DFT-LDA predicts that LaCoIr [Imma, no. 74] (remark: doubtful: it includes the strain energy of another functional's geometry) has an energy of mixing from LaIr2 and LaCo2 in the Fd-3m structure of -56.37 meV/atom.